formula	symmetry	case	method	remark	result
a-In-Zn-O (cation ratio In:Zn = 1:1)	-	O atom (neighbours Zn at 1.99 Å (which has 4 O), In at 2.13 Å (5 O), In at 2.14 Å (5 O), In at 2.15 Å (5 O); 2.81 Å from the defect) at an O vacancy (charge +2; the missing O was bonded to 3 In and 1 Zn; nearest metals In at 2.0 Å, Zn at 2.2 Å, In at 2.4 Å, In at 2.5 Å and In at 3.5 Å)	r²SCAN with half a core hole	such values missed their lab check; a learned potential made the glass	O K-edge XAS onset shift vs. the same atom in the defect-free structure -0.21 eV; ΔE_centroid (O K-edge XAS, relative to the same atom without the defect) -0.09 eV
hydrogenated amorphous silicon carbonitride (SiCN:H) with 21% H (modelled as Si46N32C26H28)	-	reaction Si-C + H2 → Si-H + H-C of one molecule with one Si-C bond, at one 2.03 Å bond picked for a low transition state, with the attacked Si bonded to 2 N and 2 C, and the leaving C to 4 Si at angles of 112°, 121° and 131° to the bond	r²SCAN on r²SCAN+rVV10 geometries	not checked against measurements; the glass is a bond-switching model; this glass's gap and easiest reactions may be those of defects	ΔE(free molecule + empty glass → pre-reaction complex) 0.17 eV
aqueous conversion of [WO(C6H4O2)(C6H5O2)2] (distorted octahedral, singlet, ligand bound by 4 phenolic O and 1 phenolic OH, protonated at coordinated phenolic O and phenolic O) to [WO(C6H5O2)3(OH)] (octahedral, singlet, ligand bound by 3 phenolic O and 1 phenolic OH, protonated at coordinated phenolic O and phenolic O ×2)	-	balanced by liquid water; ligand, in any protonation state: catecholate	ωB97M-V/SMD//B3LYP-D4 with no outer waters	not checked against measurements	ΔG⦵ at 25 °C 19.2 kJ/mol
reaction MoH2Cp2* + H* → MoHCp2* + H2* on Mo(110)	-	-	harmonic transition-state theory on r²SCAN+rVV10//rev-vdW-DF2	the same calculation in rev-vdW-DF2 missed its lab check on barriers; an adsorbate's ring lies on the surface, and has nearly left its metal; the barrier may be far too high, as the path may not begin at the reactant's lowest pose; probably too high; only an estimate, as no saddle converged	base-10 logarithm of the per-site forward rate constant in s⁻¹ at 200 °C and unit coverages -16.6; base-10 logarithm of the per-site forward rate constant in s⁻¹ at 300 °C and unit coverages -10.8; base-10 logarithm of the per-site forward rate constant in s⁻¹ at 400 °C and unit coverages -6.8; log10(k_rev/s⁻¹) at 300 °C, per site at unit coverages -3.8
first intermediate in the aqueous cleavage of the Si-Si bond of SiH3-SiH3 (a cluster model of silicon) by HF2⁻	-	4 further explicit waters, etchant at 1 mol/L, associative path; at this point: adduct	B3LYP-D4/C-PCM	-	Si(central)–Si(leaving) bond length 2.444 Å; length of the new Si-F bond 1.919 Å; entering group–reaction centre–leaving group bond angle 178 degrees
Cl-passivated Ge(111) slab, one Cl per top Ge atom, with 9.6 Cl per square nanometre adsorbed on it	-	1.25 nm^2 surface supercell	r²SCAN+rVV10	a rebuilt layer, which a real surface needn't reach; this method missed its lab check on level shifts	ΔV_vac relative to the unmodified surface, referenced to the bulk-like potential in the slab interior 0.49 eV
amorphous In-Ga-Zn oxide (In:Ga:Zn = 5:1:6)	-	O atom (neighbours Zn at 1.96 Å (which has 4 O), Zn at 1.98 Å (4 O), Zn at 2.03 Å (4 O), In at 2.20 Å (5 O); 2.44 Å from the defect) at an O vacancy (charge 0; the missing O was bonded to 2 In and 2 Zn; nearest metals In at 1.6 Å, In at 1.9 Å, Zn at 2.3 Å, Zn at 2.7 Å and Zn at 2.9 Å)	r2SCAN meta-GGA	such values missed their lab check; a learned potential made the glass	¹⁷O QCC (C_Q) 2.10 MHz; asymmetry η_Q of the quadrupole coupling tensor 0.81
otherwise H-covered InN(0001)-2×2 with N adatoms	-	reaction OH* + H* → H2O(g) (recombinative desorption) at an adatom and the nearest rest atom (N-H and In-OH), 1.30 nm² cell	rev-vdW-DF2//r²SCAN+rVV10	not checked against measurements	reaction energy with products still adsorbed 2.16 eV
B-Nb₂O₅	-	Ir-for-Nb substitution (Ir_Nb), dopant-favourable growth limit, (Δμ_Ir, Δμ_Nb) = (-0.66, -7.36) eV with respect to the elements	r²SCAN with HSE06 band edges	not checked against measurements	formation energy at the VBM for charge state -2 6.41 eV; defect formation enthalpy with the Fermi energy at midgap 1.48 eV
α-cristobalite SiO2(101) with 4.9 single silanols per nm²	-	band of the Si-O stretch of OH bonded to Hf and Si (one mode per cell) at the reacting site before the step O-HfCl3* + tBuOH → O-HfCl2(OtBu)* + HCl (earlier: HfCl4 binds at O-H and loses Cl as HCl), 1.6 nm² cell	rev-vdW-DF2	such values missed their lab check in r2SCAN+rVV10; less sure, as it couples to atoms that were held	harm. freq. 800 cm⁻¹
polar orthorhombic HfO₂(111) thin film (space group Pca2_1) with gold (111) top and bottom electrodes shorted together	-	6 cation layers thick, fcc Au strained to match the film, abrupt interfaces, single domain, polarization referenced to cubic fluorite	PBEsol on r²SCAN+rVV10 geometries	the same calculation in r2SCAN+rVV10 missed its lab check; the electrode is strained by up to 7.7%; an electrode reconstructed; includes any change in the interface's bonding	change in electron Schottky barrier height on polarization reversal (P away from minus toward the electrode) 0.51 eV
Si₂H₆* → 2 SiH₃* step on MoSi₂(112) (tetragonal, Si-terminated) at an Br precoverage of 6.5 atoms per nm²	-	cell cross-section 1.24 nm^2	harmonic transition-state theory on optB88-vdW//rev-vdW-DF2	the same calculation in rev-vdW-DF2 missed its lab check on clean surfaces' barriers; the layer has a lower arrangement that the search missed; the surface itself rearranges; DFT didn't follow the whole path	log10(reaction probability per collision from the gas) at 300 °C, site blocking by the layer ignored -17.2
tetragonal Si₃W₅	I4/mcm, No. 140	O at a vacancy of W near W on Si's site, replacing one 8h Si atom	r2SCAN meta-GGA	not checked against measurements; may not be converged with the cell's size	formation energy relative to that of off-center O on Si's site, at the 8h Si site -0.50 eV
amorphous oxide with a metal composition of In:Ga:Zn = 3:1:1	-	O atom (bonded to 3 In and 1 Zn; 2.97 Å from the defect) at an O vacancy holding one H (charge +1; as H on metal; the missing O was bonded to 2 In, 1 Ga and 1 Zn; nearest metals Ga at 1.8 Å, Zn at 2.3 Å, In at 2.6 Å, In at 2.9 Å and In at 3.1 Å)	r2SCAN meta-GGA	such values missed their lab check; a learned potential made the glass; the sign means little, as η is near 1	¹⁷O QCC (C_Q) 1.39 MHz; asymmetry η_Q of the quadrupole coupling tensor 0.98
hydroxylated wurtzite ZnO(0001) surface with 5.6 OH per nm² in bridge sites	-	O atom (in C2H5O; bonded to C, and to 3 Zn of the surface) of the adsorbed product of the step OH* + EtOH → OEt* + H2O, surface concentration Γ = 0.92 nm⁻²	HSE06 ΔSCF on r²SCAN+rVV10 geometries	the slab has an unscreened polarization field; the slab's own field lowers the top's lines by roughly 0.2 eV against the substrate's; the product may have lower forms	BE(O 1s) relative to E_vac of the surface prior to adsorption (single-line experimental calibration) 534.21 eV; XPS chemical shift of O 1s from the substrate component 1.09 eV
Al₀.₂₅Ga₀.₇₅N grown pseudomorphically on GaN(0001)	-	Ga atom (bonded to 3 N at 1.91 to 1.93 Å and 1 O at 2.03 Å; bonded to the added O; 1.0 Å into the GaN from the interface at the Ga face (0001) of GaN) at an N vacancy with added O (charge +1; 1.6 Å into the GaN from the interface at the Ga face (0001) of GaN) in a stack	r²SCAN ΔSCF on HSE06 geometries	atoms' shifts narrowly missed their lab check; one small model of the interface; the alloy is an ordered stand-in	Ga 2p binding energy shift referenced to the average in the interior of defect-free GaN 0.95 eV